Relaxed structures from a DFT study of the fcc Cu(111) / 15.1 O atoms per nm² / fcc Cu(111) junction

They can include metastable forms and reference structures, such as a clean host or a free molecule. Learned potentials proposed many of the starting structures, and made any amorphous part.

The stack (Cu120O10), relaxed in r2SCAN under constraints:
130
Lattice="8.7589 0 0 -4.3794 7.5854 0 0 0 33" pbc="T T F"
Cu 2.92 0 6.5
Cu 7.299 0 6.5
Cu 0.73 1.264 6.5
Cu 5.109 1.264 6.5
Cu -1.46 2.528 6.5
Cu 2.92 2.528 6.5
Cu 0.73 3.793 6.5
Cu 5.109 3.793 6.5
Cu -1.46 5.057 6.5
Cu 2.92 5.057 6.5
Cu -3.65 6.321 6.5
Cu 0.73 6.321 6.5
Cu 1.46 0 8.564
Cu 5.839 0 8.564
Cu -0.73 1.264 8.564
Cu 3.65 1.264 8.564
Cu 1.46 2.528 8.564
Cu 5.839 2.528 8.564
Cu -0.73 3.793 8.564
Cu 3.65 3.793 8.564
Cu -2.92 5.057 8.564
Cu 1.46 5.057 8.564
Cu -0.73 6.321 8.564
Cu 3.65 6.321 8.564
Cu 4.388 0 10.616
Cu 2.199 1.265 10.618
Cu 6.578 1.265 10.616
Cu 0.017 2.532 10.626
Cu 4.388 2.529 10.616
Cu -2.182 3.792 10.619
Cu 2.192 3.798 10.626
Cu 0.007 5.049 10.626
Cu 4.387 5.066 10.626
Cu -2.187 6.316 10.627
Cu 2.197 6.323 10.619
Cu -4.363 7.583 10.626
Cu 0.762 1.265 12.689
Cu 5.125 1.265 12.673
Cu -1.437 2.534 12.672
Cu 2.928 2.533 12.672
Cu 0.746 3.793 12.725
Cu 5.127 3.802 12.672
Cu -1.452 5.045 12.689
Cu 2.928 5.07 12.689
Cu -3.633 6.322 12.725
Cu 0.748 6.314 12.672
Cu -1.451 7.583 12.672
Cu 2.942 7.582 12.672
Cu 5.839 0.025 14.702
Cu -0.705 1.265 14.665
Cu 3.687 1.265 14.707
Cu 5.839 2.506 14.702
Cu 3.658 3.802 14.664
Cu -0.721 6.314 14.664
Cu 1.456 2.573 14.789
Cu -0.674 3.787 14.791
Cu 1.445 5.02 14.789
Cu -2.935 5.096 14.789
Cu 3.705 6.329 14.791
Cu -2.924 7.543 14.789
O 2.224 1.266 15.964
O 6.566 3.774 15.963
O 2.187 6.343 15.963
O 5.127 1.266 16.134
O 0.741 3.795 16.339
O -3.639 6.322 16.339
O -0.625 1.266 16.555
O 3.615 3.872 16.553
O -0.764 6.246 16.554
Cu 6.647 1.266 17.611
Cu 4.355 2.587 17.616
Cu -0.024 7.531 17.616
Cu 0.029 2.566 17.842
Cu 2.159 3.795 17.838
Cu 0.026 5.022 17.839
Cu 4.406 5.096 17.839
Cu -2.22 6.323 17.838
Cu -4.35 7.552 17.842
Cu 2.17 1.266 17.872
Cu -2.169 3.82 17.87
Cu 2.211 6.298 17.87
O 5.122 1.266 18.755
Cu -0.714 1.267 19.899
Cu 1.443 2.54 19.922
Cu -0.706 3.809 19.921
Cu 3.652 3.804 19.897
Cu 1.468 5.032 19.919
Cu -2.911 5.087 19.919
Cu -0.728 6.314 19.897
Cu 3.674 6.309 19.921
Cu -2.936 7.578 19.922
Cu 3.532 1.267 20.016
Cu 5.906 2.645 20.015
Cu 1.527 7.474 20.015
Cu 8.755 0 21.999
Cu 2.176 1.267 22.017
Cu 6.583 1.267 22.012
Cu -0.003 2.533 21.999
Cu 4.387 2.536 22.013
Cu -2.168 3.817 22.017
Cu 2.205 3.783 21.999
Cu 0.019 5.069 21.998
Cu 4.399 5.05 21.998
Cu -2.174 6.336 21.999
Cu 2.212 6.302 22.017
Cu 0.008 7.583 22.013
Cu 2.937 0.003 24.063
Cu 7.316 0.003 24.063
Cu 0.747 1.267 24.063
Cu 5.127 1.267 24.063
Cu -1.442 2.531 24.063
Cu 2.937 2.531 24.063
Cu 0.747 3.796 24.063
Cu 5.127 3.796 24.063
Cu -1.442 5.06 24.063
Cu 2.937 5.06 24.063
Cu -3.632 6.324 24.063
Cu 0.747 6.324 24.063
Cu 1.477 0.003 26.128
Cu 5.857 0.003 26.128
Cu -0.713 1.267 26.128
Cu 3.667 1.267 26.128
Cu 1.477 2.531 26.128
Cu 5.857 2.531 26.128
Cu -0.712 3.796 26.128
Cu 3.667 3.796 26.128
Cu -2.902 5.06 26.128
Cu 1.477 5.06 26.128
Cu -0.713 6.324 26.128
Cu 3.667 6.324 26.128

The stack (Cu120O10), relaxed in r2SCAN under constraints:
130
Lattice="8.7589 0 0 -4.3794 7.5854 0 0 0 33" pbc="T T F"
Cu 2.92 0 6.5
Cu 7.299 0 6.5
Cu 0.73 1.264 6.5
Cu 5.109 1.264 6.5
Cu -1.46 2.528 6.5
Cu 2.92 2.528 6.5
Cu 0.73 3.793 6.5
Cu 5.109 3.793 6.5
Cu -1.46 5.057 6.5
Cu 2.92 5.057 6.5
Cu -3.65 6.321 6.5
Cu 0.73 6.321 6.5
Cu 1.46 0 8.564
Cu 5.839 0 8.564
Cu -0.73 1.264 8.564
Cu 3.65 1.264 8.564
Cu 1.46 2.528 8.564
Cu 5.839 2.528 8.564
Cu -0.73 3.793 8.564
Cu 3.65 3.793 8.564
Cu -2.92 5.057 8.564
Cu 1.46 5.057 8.564
Cu -0.73 6.321 8.564
Cu 3.65 6.321 8.564
Cu 0.011 0 10.615
Cu 4.391 0 10.618
Cu 2.209 1.268 10.626
Cu 6.579 1.265 10.615
Cu 0.009 2.527 10.618
Cu 4.383 2.535 10.627
Cu -2.181 3.802 10.627
Cu 2.198 3.784 10.627
Cu 0.004 5.051 10.627
Cu 4.389 5.059 10.618
Cu -2.171 6.318 10.626
Cu 2.2 6.321 10.615
Cu 2.957 0.001 12.69
Cu 7.318 0.001 12.669
Cu 0.757 1.269 12.671
Cu 5.121 1.269 12.671
Cu -1.439 2.538 12.67
Cu 2.939 2.529 12.729
Cu 0.74 3.779 12.691
Cu 5.12 3.808 12.69
Cu 2.94 5.048 12.67
Cu -1.44 5.058 12.729
Cu -3.623 6.317 12.671
Cu 0.741 6.317 12.671
Cu 1.491 0.001 14.662
Cu 5.879 0.001 14.7
Cu 8.035 1.244 14.696
Cu 5.852 2.54 14.662
Cu 1.472 5.047 14.662
Cu 3.656 6.343 14.695
Cu 3.652 1.308 14.794
Cu 1.52 2.521 14.796
Cu -0.741 3.83 14.794
Cu 3.639 3.757 14.794
Cu -2.859 5.066 14.796
Cu -0.728 6.279 14.794
O 4.424 0.001 15.969
O 0.001 2.505 15.968
O 4.38 5.082 15.968
O 7.322 0.001 16.114
O 2.938 2.53 16.34
O -1.442 5.058 16.34
O 1.585 0.001 16.551
O 5.806 2.618 16.55
O 1.427 4.97 16.55
Cu 0.092 0.001 17.593
Cu 6.55 1.328 17.597
Cu 2.17 6.26 17.597
Cu 2.231 1.299 17.848
Cu 4.357 2.534 17.845
Cu -2.157 3.833 17.846
Cu 2.222 3.755 17.846
Cu -0.023 5.054 17.845
Cu -2.148 6.289 17.849
Cu 4.373 0.002 17.879
Cu 0.028 2.551 17.878
Cu 4.408 5.037 17.878
O 7.32 0.001 18.711
Cu 1.486 0.002 19.9
Cu 3.651 1.276 19.927
Cu 1.493 2.538 19.926
Cu 5.853 2.539 19.897
Cu -0.714 3.817 19.925
Cu 3.666 3.772 19.925
Cu 1.473 5.049 19.897
Cu -2.886 5.051 19.926
Cu -0.728 6.313 19.927
Cu 5.756 0.002 20.014
Cu -0.664 1.36 20.013
Cu 3.716 6.229 20.013
Cu 2.929 0.002 21.999
Cu 7.311 0.002 22.016
Cu 0.759 1.263 22.011
Cu 5.113 1.283 22.009
Cu -1.458 2.546 22.011
Cu 2.929 2.529 22.015
Cu 0.741 3.796 22
Cu 5.12 3.793 22
Cu 2.921 5.043 22.011
Cu -1.451 5.06 22.015
Cu -3.621 6.326 22.011
Cu 0.734 6.307 22.009
Cu 0.003 0.002 24.066
Cu 4.382 0.002 24.066
Cu 2.192 1.266 24.066
Cu 6.572 1.266 24.066
Cu 0.003 2.531 24.066
Cu 4.382 2.531 24.066
Cu -2.187 3.795 24.066
Cu 2.192 3.795 24.066
Cu 0.003 5.059 24.066
Cu 4.382 5.059 24.066
Cu -2.187 6.323 24.066
Cu 2.192 6.323 24.066
Cu 1.462 0.002 26.13
Cu 5.842 0.002 26.13
Cu -0.727 1.266 26.13
Cu 3.652 1.266 26.13
Cu 1.462 2.531 26.13
Cu 5.842 2.531 26.13
Cu -0.727 3.795 26.13
Cu 3.652 3.795 26.13
Cu -2.917 5.059 26.13
Cu 1.462 5.059 26.13
Cu -0.727 6.323 26.13
Cu 3.652 6.323 26.13

The stack (Cu120O10), relaxed in r2SCAN under constraints:
130
Lattice="8.7589 0 0 -4.3794 7.5854 0 0 0 33" pbc="T T F"
Cu 2.92 0 6.5
Cu 7.299 0 6.5
Cu 0.73 1.264 6.5
Cu 5.109 1.264 6.5
Cu -1.46 2.528 6.5
Cu 2.92 2.528 6.5
Cu 0.73 3.793 6.5
Cu 5.109 3.793 6.5
Cu -1.46 5.057 6.5
Cu 2.92 5.057 6.5
Cu -3.65 6.321 6.5
Cu 0.73 6.321 6.5
Cu 1.46 0 8.564
Cu 5.839 0 8.564
Cu -0.73 1.264 8.564
Cu 3.65 1.264 8.564
Cu 1.46 2.528 8.564
Cu 5.839 2.528 8.564
Cu -0.73 3.793 8.564
Cu 3.65 3.793 8.564
Cu -2.92 5.057 8.564
Cu 1.46 5.057 8.564
Cu -0.73 6.321 8.564
Cu 3.65 6.321 8.564
Cu 0.007 0.003 10.629
Cu 2.198 1.264 10.618
Cu 6.571 1.261 10.623
Cu 0.016 2.534 10.622
Cu 4.389 2.52 10.622
Cu -2.182 3.793 10.601
Cu 2.202 3.793 10.63
Cu 0.016 5.052 10.622
Cu 4.389 5.066 10.622
Cu -2.188 6.325 10.623
Cu 2.198 6.321 10.618
Cu 0.007 7.583 10.629
Cu 2.924 0.008 12.692
Cu 5.117 1.249 12.705
Cu 0.758 1.271 12.691
Cu -1.445 2.531 12.655
Cu 2.935 2.515 12.692
Cu 0.763 3.793 12.707
Cu 5.128 3.793 12.653
Cu -1.445 5.055 12.655
Cu 2.935 5.071 12.691
Cu -3.642 6.337 12.705
Cu 0.758 6.315 12.691
Cu 2.924 7.578 12.692
Cu -0.715 1.263 14.664
Cu 5.849 2.528 14.697
Cu -0.717 3.793 14.703
Cu 3.658 3.793 14.664
Cu -2.91 5.059 14.697
Cu -0.715 6.324 14.664
Cu 1.485 0.025 14.798
Cu 3.633 1.265 14.801
Cu 1.485 2.504 14.799
Cu 1.485 5.082 14.799
Cu 3.633 6.322 14.801
Cu 1.485 7.562 14.799
O 5.136 1.291 16.018
O 0.711 3.793 16.019
O -3.623 6.296 16.018
O -2.185 3.793 16.062
O 2.197 1.264 16.289
O 2.197 6.323 16.289
O -0.669 1.171 16.553
O 3.541 3.794 16.552
O -0.669 6.416 16.553
Cu -1.418 2.467 17.587
Cu 5.041 3.794 17.582
Cu -1.418 5.12 17.587
Cu 2.907 0.046 17.839
Cu 0.781 1.26 17.84
Cu 2.897 2.492 17.843
Cu 2.897 5.095 17.843
Cu 0.781 6.327 17.84
Cu 2.907 7.542 17.839
Cu 5.104 1.246 17.91
Cu 0.756 3.794 17.911
Cu -3.655 6.341 17.91
O -2.188 3.794 18.694
Cu 1.465 0.023 19.932
Cu -0.724 1.256 19.897
Cu 3.634 1.259 19.933
Cu 1.477 2.517 19.934
Cu 3.641 3.794 19.901
Cu 1.478 5.071 19.934
Cu -0.724 6.333 19.897
Cu 3.634 6.329 19.933
Cu 1.465 7.565 19.932
Cu 5.796 2.444 20.023
Cu -0.635 3.794 20.024
Cu -2.963 5.144 20.023
Cu 0.006 0.004 22.004
Cu 4.386 0 22.004
Cu 2.198 1.267 22.022
Cu 6.586 1.251 22.016
Cu 0.013 2.513 22.014
Cu 4.368 2.533 22.015
Cu -2.184 3.794 22.025
Cu 2.197 3.794 22.005
Cu 0.013 5.076 22.014
Cu 4.368 5.055 22.015
Cu -2.173 6.338 22.016
Cu 2.198 6.322 22.022
Cu 2.933 0.002 24.071
Cu 7.312 0.002 24.071
Cu 0.743 1.266 24.071
Cu 5.123 1.266 24.071
Cu -1.447 2.53 24.071
Cu 2.933 2.53 24.071
Cu 0.743 3.795 24.071
Cu 5.123 3.795 24.071
Cu -1.447 5.059 24.071
Cu 2.933 5.059 24.071
Cu -3.636 6.323 24.071
Cu 0.743 6.323 24.071
Cu 1.473 0.002 26.136
Cu 5.853 0.002 26.136
Cu -0.717 1.266 26.136
Cu 3.663 1.266 26.136
Cu 1.473 2.53 26.136
Cu 5.853 2.53 26.136
Cu -0.717 3.795 26.136
Cu 3.663 3.795 26.136
Cu -2.906 5.059 26.136
Cu 1.473 5.059 26.136
Cu -0.717 6.323 26.136
Cu 3.663 6.323 26.136

The stack (Cu119O10), relaxed in r2SCAN under constraints:
129
Lattice="8.7589 0 0 -4.3794 7.5854 0 0 0 33" pbc="T T F"
Cu 2.92 0 6.5
Cu 7.299 0 6.5
Cu 0.73 1.264 6.5
Cu 5.109 1.264 6.5
Cu -1.46 2.528 6.5
Cu 2.92 2.528 6.5
Cu 0.73 3.793 6.5
Cu 5.109 3.793 6.5
Cu -1.46 5.057 6.5
Cu 2.92 5.057 6.5
Cu -3.65 6.321 6.5
Cu 0.73 6.321 6.5
Cu 1.46 0 8.564
Cu 5.839 0 8.564
Cu -0.73 1.264 8.564
Cu 3.65 1.264 8.564
Cu 1.46 2.528 8.564
Cu 5.839 2.528 8.564
Cu -0.73 3.793 8.564
Cu 3.65 3.793 8.564
Cu -2.92 5.057 8.564
Cu 1.46 5.057 8.564
Cu -0.73 6.321 8.564
Cu 3.65 6.321 8.564
Cu 2.215 1.262 10.622
Cu 6.57 1.274 10.615
Cu 0.007 2.541 10.614
Cu 4.388 2.53 10.611
Cu -2.181 3.793 10.613
Cu 2.205 3.797 10.628
Cu 0.006 5.058 10.611
Cu 4.386 5.053 10.637
Cu -2.175 6.323 10.637
Cu 2.193 6.306 10.623
Cu -4.368 7.582 10.613
Cu 0.002 7.582 10.628
Cu 7.232 0.005 12.628
Cu 0.781 1.343 12.628
Cu 5.116 1.27 12.689
Cu -1.451 2.542 12.68
Cu 2.951 2.528 12.694
Cu 0.746 3.806 12.69
Cu 5.134 3.767 12.696
Cu -1.429 5.038 12.695
Cu 2.942 5.046 12.735
Cu -3.606 6.265 12.687
Cu 0.737 6.306 12.695
Cu -1.438 7.575 12.734
O -0.047 0.111 13.922
Cu 1.493 2.518 14.722
Cu -2.875 5.004 14.731
Cu 1.475 7.564 14.722
Cu 3.713 1.258 14.76
Cu 5.911 2.461 14.779
Cu -0.686 3.712 14.777
Cu 3.733 3.719 14.767
Cu 1.458 5.013 14.763
Cu -0.687 6.224 14.765
Cu 1.47 0.044 15.016
Cu 3.631 6.348 15.014
O -1.335 2.339 15.866
O 2.951 4.966 16.009
O -1.371 7.527 16.007
O 4.45 2.458 16.247
O 0.049 4.974 16.247
O -4.25 7.396 16.538
O 1.524 2.434 16.611
O -2.843 4.946 16.623
O 1.528 7.493 16.611
Cu -1.388 2.432 17.746
Cu 0.774 1.151 17.846
Cu 5.154 1.212 17.789
Cu 3.029 2.433 17.793
Cu 5.152 3.647 17.799
Cu 0.777 3.742 17.789
Cu -1.335 4.96 17.796
Cu 0.779 6.19 17.795
Cu 3.017 7.504 17.84
Cu 2.987 4.96 17.906
Cu -3.568 6.208 17.909
Cu -1.386 7.492 17.905
Cu -2.116 3.693 19.844
Cu 2.257 1.172 19.894
Cu 6.641 1.186 19.857
Cu 0.058 2.442 19.859
Cu 4.445 2.427 19.853
Cu 2.251 3.687 19.881
Cu 4.454 4.941 19.911
Cu 0.079 4.965 19.854
Cu -2.102 6.214 19.911
Cu 2.26 6.231 19.893
Cu -4.306 7.488 19.893
Cu 0.086 7.493 19.881
Cu -0.669 1.17 21.937
Cu 3.716 1.171 21.941
Cu 1.513 2.431 21.939
Cu 5.898 2.437 21.929
Cu -0.67 3.703 21.929
Cu 3.707 3.685 21.945
Cu -2.854 4.955 21.946
Cu 1.519 4.958 21.941
Cu -0.655 6.223 21.946
Cu 1.527 7.496 21.94
Cu 3.714 6.225 21.951
Cu -2.858 7.488 21.951
Cu 0.782 1.168 23.999
Cu 5.161 1.168 23.999
Cu 2.971 2.433 23.999
Cu 7.351 2.433 23.999
Cu 0.782 3.697 23.999
Cu 5.161 3.697 23.999
Cu -1.408 4.961 23.999
Cu 2.971 4.961 23.999
Cu 0.782 6.225 23.999
Cu 5.161 6.225 23.999
Cu -1.408 7.49 23.999
Cu 2.971 7.49 23.999
Cu 2.241 1.168 26.063
Cu 6.621 1.168 26.063
Cu 0.052 2.433 26.063
Cu 4.431 2.433 26.063
Cu 2.241 3.697 26.063
Cu 6.621 3.697 26.063
Cu 0.052 4.961 26.063
Cu 4.431 4.961 26.063
Cu -2.138 6.225 26.063
Cu 2.241 6.225 26.063
Cu 0.052 7.49 26.063
Cu 4.431 7.49 26.063

The stack (Cu119O10), relaxed in r2SCAN under constraints:
129
Lattice="8.7589 0 0 -4.3794 7.5854 0 0 0 33" pbc="T T F"
Cu 2.92 0 6.5
Cu 7.299 0 6.5
Cu 0.73 1.264 6.5
Cu 5.109 1.264 6.5
Cu -1.46 2.528 6.5
Cu 2.92 2.528 6.5
Cu 0.73 3.793 6.5
Cu 5.109 3.793 6.5
Cu -1.46 5.057 6.5
Cu 2.92 5.057 6.5
Cu -3.65 6.321 6.5
Cu 0.73 6.321 6.5
Cu 1.46 0 8.564
Cu 5.839 0 8.564
Cu -0.73 1.264 8.564
Cu 3.65 1.264 8.564
Cu 1.46 2.528 8.564
Cu 5.839 2.528 8.564
Cu -0.73 3.793 8.564
Cu 3.65 3.793 8.564
Cu -2.92 5.057 8.564
Cu 1.46 5.057 8.564
Cu -0.73 6.321 8.564
Cu 3.65 6.321 8.564
Cu 4.387 0.002 10.613
Cu 2.191 1.265 10.617
Cu 6.579 1.265 10.627
Cu 0.015 2.53 10.633
Cu 4.387 2.527 10.613
Cu -2.178 3.785 10.624
Cu 2.192 3.802 10.618
Cu 0.009 5.053 10.622
Cu 4.388 5.061 10.622
Cu -2.187 6.312 10.618
Cu 2.202 6.329 10.624
Cu -4.365 7.584 10.633
Cu 7.33 0.009 12.705
Cu 0.742 1.265 12.716
Cu 5.124 1.265 12.674
Cu -1.429 2.521 12.705
Cu 2.92 2.536 12.655
Cu 0.746 3.8 12.706
Cu 5.134 3.791 12.67
Cu -1.446 5.045 12.681
Cu 2.934 5.07 12.681
Cu -3.633 6.315 12.706
Cu 0.754 6.324 12.67
Cu -1.46 7.579 12.655
Cu 5.852 0.035 14.725
Cu 3.646 1.265 14.665
Cu 5.852 2.495 14.725
Cu 3.667 3.796 14.659
Cu -0.712 6.319 14.659
Cu -0.715 1.265 14.814
Cu 1.445 2.579 14.761
Cu -0.667 3.795 14.773
Cu 1.455 5.019 14.763
Cu -2.925 5.096 14.763
Cu 3.713 6.32 14.773
Cu -2.934 7.536 14.761
O 2.181 1.265 15.935
O -2.174 3.797 15.947
O 2.205 6.319 15.947
O 5.02 1.265 16.041
O 0.765 3.782 16.317
O -3.614 6.335 16.317
O 3.69 3.82 16.556
O -0.689 6.296 16.556
O 7.93 1.265 16.693
Cu 4.537 2.543 17.564
Cu 0.158 7.574 17.564
Cu 0.026 0.015 17.785
Cu 2.238 1.266 17.827
Cu 0.026 2.516 17.785
Cu -2.09 3.808 17.834
Cu 2.212 3.768 17.79
Cu 0.088 5.021 17.798
Cu 4.468 5.096 17.798
Cu -2.168 6.349 17.79
Cu 2.289 6.309 17.834
O 5.321 1.266 18.695
Cu 3.749 3.796 19.833
Cu -0.63 6.321 19.833
Cu -0.598 1.266 19.887
Cu 3.674 1.266 19.892
Cu 1.543 2.538 19.863
Cu 6.013 2.621 19.937
Cu -0.604 3.805 19.871
Cu 1.568 5.041 19.864
Cu -2.811 5.077 19.864
Cu 3.775 6.312 19.871
Cu 1.634 7.496 19.937
Cu -2.837 7.579 19.863
Cu 4.491 0.001 21.944
Cu 2.298 1.266 21.932
Cu 0.108 2.536 21.95
Cu 4.491 2.532 21.944
Cu -2.066 3.811 21.949
Cu 2.311 3.785 21.937
Cu 4.502 5.046 21.937
Cu 0.122 5.072 21.937
Cu -2.069 6.333 21.937
Cu 2.313 6.306 21.95
Cu -4.271 7.581 21.95
Cu 6.69 1.266 21.954
Cu 3.044 0.002 24
Cu 7.423 0.002 24
Cu 0.854 1.266 24
Cu 5.233 1.266 24
Cu -1.336 2.531 24
Cu 3.044 2.531 24
Cu 0.854 3.795 24
Cu 5.233 3.795 24
Cu -1.336 5.059 24
Cu 3.044 5.059 24
Cu -3.526 6.323 24
Cu 0.854 6.323 24
Cu 1.584 0.002 26.064
Cu 5.963 0.002 26.064
Cu -0.606 1.266 26.064
Cu 3.774 1.266 26.064
Cu 1.584 2.531 26.064
Cu 5.963 2.531 26.064
Cu -0.606 3.795 26.064
Cu 3.774 3.795 26.064
Cu -2.796 5.059 26.064
Cu 1.584 5.059 26.064
Cu -0.606 6.323 26.064
Cu 3.774 6.323 26.064

The stack (Cu120O10), relaxed in r2SCAN under constraints:
130
Lattice="8.7589 0 0 -4.3794 7.5854 0 0 0 33" pbc="T T F"
Cu 2.92 0 6.5
Cu 7.299 0 6.5
Cu 0.73 1.264 6.5
Cu 5.109 1.264 6.5
Cu -1.46 2.528 6.5
Cu 2.92 2.528 6.5
Cu 0.73 3.793 6.5
Cu 5.109 3.793 6.5
Cu -1.46 5.057 6.5
Cu 2.92 5.057 6.5
Cu -3.65 6.321 6.5
Cu 0.73 6.321 6.5
Cu 1.46 0 8.564
Cu 5.839 0 8.564
Cu -0.73 1.264 8.564
Cu 3.65 1.264 8.564
Cu 1.46 2.528 8.564
Cu 5.839 2.528 8.564
Cu -0.73 3.793 8.564
Cu 3.65 3.793 8.564
Cu -2.92 5.057 8.564
Cu 1.46 5.057 8.564
Cu -0.73 6.321 8.564
Cu 3.65 6.321 8.564
Cu 2.205 1.263 10.629
Cu 6.575 1.266 10.617
Cu 0.008 2.531 10.618
Cu 4.391 2.531 10.622
Cu -2.182 3.795 10.623
Cu 2.202 3.786 10.622
Cu 0.004 5.055 10.623
Cu 4.38 5.061 10.621
Cu -2.183 6.331 10.62
Cu 2.194 6.312 10.628
Cu -4.37 7.581 10.618
Cu 0.011 7.578 10.622
Cu 0.816 1.261 12.667
Cu 5.099 1.258 12.678
Cu 2.942 2.529 12.706
Cu -1.482 2.593 12.676
Cu 0.759 3.81 12.68
Cu 5.106 3.805 12.684
Cu 2.934 5.037 12.707
Cu -1.448 5.078 12.683
Cu -3.626 6.303 12.688
Cu 0.737 6.314 12.707
Cu 2.899 7.513 12.663
Cu -1.434 7.575 12.706
O -0.717 1.247 13.88
Cu 1.472 2.513 14.739
Cu 5.809 2.569 14.71
Cu -0.736 3.85 14.709
Cu -2.907 5.056 14.748
Cu 1.486 7.576 14.738
Cu 3.648 1.204 14.773
Cu 3.616 3.795 14.796
Cu 1.527 5.039 14.777
Cu 3.659 6.207 14.753
Cu -0.699 6.364 14.795
Cu -2.814 7.533 14.757
Cu -0.713 1.251 15.904
O 4.358 2.488 15.988
O 0.058 5.065 15.989
O -1.603 2.797 16.111
O -4.202 7.286 16.051
O 2.917 4.988 16.342
O -1.391 7.561 16.34
O 5.939 0.013 16.648
O 1.411 2.457 16.648
O -2.884 5.014 16.662
Cu 2.259 1.18 17.837
Cu -2.125 3.691 17.818
Cu 2.234 3.764 17.821
Cu 4.369 4.998 17.833
Cu 2.237 6.224 17.837
Cu -2.121 6.309 17.835
Cu 0.016 7.537 17.819
Cu 4.42 2.472 17.883
Cu 0.037 4.999 17.884
Cu 6.619 1.234 17.976
Cu 0.012 2.474 17.975
Cu -4.331 7.513 17.966
Cu 5.124 1.211 19.942
Cu 2.943 2.475 19.907
Cu 5.15 3.727 19.903
Cu 0.774 3.758 19.943
Cu -1.419 4.993 19.904
Cu 2.959 4.997 19.891
Cu -3.599 6.24 19.933
Cu 0.769 6.277 19.907
Cu -1.422 7.525 19.891
Cu 0.778 1.195 19.962
Cu -1.428 2.479 19.951
Cu 2.96 7.512 19.962
Cu -0.686 1.207 22.004
Cu 3.683 1.203 21.986
Cu 1.506 2.474 21.991
Cu 5.881 2.469 21.995
Cu -0.683 3.736 21.995
Cu 3.694 3.735 21.976
Cu -2.868 4.988 21.982
Cu 1.514 5.007 21.986
Cu -0.685 6.264 21.976
Cu 3.699 6.252 21.992
Cu -2.868 7.518 21.992
Cu 1.501 7.528 21.991
Cu 2.244 1.205 24.046
Cu 6.623 1.205 24.046
Cu 0.054 2.469 24.046
Cu 4.434 2.469 24.046
Cu -2.136 3.734 24.046
Cu 2.244 3.734 24.046
Cu 0.054 4.998 24.046
Cu 4.434 4.998 24.046
Cu -2.136 6.262 24.046
Cu 2.244 6.262 24.046
Cu -4.325 7.526 24.046
Cu 0.054 7.526 24.046
Cu 0.784 1.205 26.111
Cu 5.164 1.205 26.111
Cu -1.406 2.469 26.111
Cu 2.974 2.469 26.111
Cu 0.784 3.734 26.111
Cu 5.164 3.734 26.111
Cu -1.406 4.998 26.111
Cu 2.974 4.998 26.111
Cu -3.595 6.262 26.111
Cu 0.784 6.262 26.111
Cu -1.406 7.526 26.111
Cu 2.974 7.526 26.111
